Calculated properties

Q: What does r2SCAN+rVV10 give for the 119Sn Mössbauer spectrum of In<sub>4</sub>SnBr<sub>6</sub> [#128]?
A: The Sn Mössbauer isomer shift with respect to CaSnO<sub>3</sub> or SnO<sub>2</sub> is 4.23 mm/s, the Sn quadrupole splitting is 0.33 mm/s, the electric field gradient V<sub>zz</sub> at Sn is -4.04 ×10²¹ V/m² and the electric field gradient asymmetry η at the tin nucleus is 0.00.

Task: estimate the r2SCAN result for the 119Sn Mössbauer spectrum of Y4RhSn [C2/c].
Answer: Sn Mössbauer isomer shift with respect to CaSnO<sub>3</sub> or SnO<sub>2</sub> 1.80 mm/s, Sn quadrupole splitting -1.16 mm/s, electric field gradient V<sub>zz</sub> at Sn 14.0 ×10²¹ V/m² and electric field gradient asymmetry η at the tin nucleus 0.12

Task: estimate the r2SCAN result for the 119Sn Mössbauer spectrum of Ca<sub>4</sub>Ag<sub>3</sub>Sn [#166].
Answer: Sn Mössbauer isomer shift with respect to CaSnO<sub>3</sub> or SnO<sub>2</sub> 1.98 mm/s, Sn quadrupole splitting -0.07 mm/s, electric field gradient V<sub>zz</sub> at Sn 0.83 ×10²¹ V/m² and electric field gradient asymmetry η at the tin nucleus 0.00

Task: estimate the r2SCAN result for the 119Sn Mössbauer spectrum of TmIrSn [#189].
Answer: Sn Mössbauer isomer shift with respect to CaSnO<sub>3</sub> or SnO<sub>2</sub> 1.59 mm/s, Sn quadrupole splitting -0.46 mm/s, electric field gradient V<sub>zz</sub> at Sn 4.94 ×10²¹ V/m² and electric field gradient asymmetry η at the tin nucleus 0.84

Task: estimate the r2SCAN result for the 119Sn Mössbauer spectrum of La<sub>4</sub>SnSb [#15].
Answer: Sn Mössbauer isomer shift with respect to CaSnO<sub>3</sub> or SnO<sub>2</sub> 1.95 mm/s, Sn quadrupole splitting -1.70 mm/s, electric field gradient V<sub>zz</sub> at Sn 20.4 ×10²¹ V/m² and electric field gradient asymmetry η at the tin nucleus 0.17

Task: estimate the r2SCAN result for the 119Sn Mössbauer spectrum of Ag<sub>3</sub>AlSn [#11].
Answer: Sn Mössbauer isomer shift with respect to CaSnO<sub>3</sub> or SnO<sub>2</sub> 2.20 mm/s, Sn quadrupole splitting 0.72 mm/s, electric field gradient V<sub>zz</sub> at Sn -8.04 ×10²¹ V/m² and electric field gradient asymmetry η at the tin nucleus 0.73

Task: estimate the r2SCAN+rVV10 result for the 119Sn Mössbauer spectrum of K<sub>2</sub>SnHCl<sub>5</sub> [#36].
Answer: Sn Mössbauer isomer shift with respect to CaSnO<sub>3</sub> or SnO<sub>2</sub> 4.37 mm/s, Sn quadrupole splitting 0.60 mm/s, electric field gradient V<sub>zz</sub> at Sn -7.08 ×10²¹ V/m² and electric field gradient asymmetry η at the tin nucleus 0.35

Task: estimate the r2SCAN result for the 119Sn Mössbauer spectrum of Ag<sub>3</sub>Sn [#221].
Answer: Sn Mössbauer isomer shift with respect to CaSnO<sub>3</sub> or SnO<sub>2</sub> 2.15 mm/s and Sn quadrupole splitting 0.00 mm/s

Q: What does r2SCAN give for the 119Sn Mössbauer spectrum of Hf<sub>5</sub>CoSn<sub>3</sub> [#193]?
A: The Sn Mössbauer isomer shift with respect to CaSnO<sub>3</sub> or SnO<sub>2</sub> is 1.64 mm/s, the Sn quadrupole splitting is 1.01 mm/s, the electric field gradient V<sub>zz</sub> at Sn is -10.9 ×10²¹ V/m² and the electric field gradient asymmetry η at the tin nucleus is 0.85.

Task: estimate the r2SCAN result for the 119Sn Mössbauer spectrum of ZrAgSn [#186].
Answer: Sn Mössbauer isomer shift with respect to CaSnO<sub>3</sub> or SnO<sub>2</sub> 1.60 mm/s, Sn quadrupole splitting -0.38 mm/s, electric field gradient V<sub>zz</sub> at Sn 4.54 ×10²¹ V/m² and electric field gradient asymmetry η at the tin nucleus 0.00

Task: estimate the r2SCAN result for the 119Sn Mössbauer spectrum of Ca<sub>8</sub>Rh<sub>2</sub>Sn [#12].
Answer: Sn Mössbauer isomer shift with respect to CaSnO<sub>3</sub> or SnO<sub>2</sub> 1.86 mm/s, Sn quadrupole splitting -0.67 mm/s, electric field gradient V<sub>zz</sub> at Sn 7.68 ×10²¹ V/m² and electric field gradient asymmetry η at the tin nucleus 0.59

Task: estimate the r2SCAN+rVV10 result for the 119Sn Mössbauer spectrum of K<sub>2</sub>InSn<sub>2</sub>Cl<sub>7</sub> [#44].
Answer: Sn Mössbauer isomer shift with respect to CaSnO<sub>3</sub> or SnO<sub>2</sub> 3.85 mm/s, Sn quadrupole splitting 1.16 mm/s, electric field gradient V<sub>zz</sub> at Sn -13.9 ×10²¹ V/m² and electric field gradient asymmetry η at the tin nucleus 0.06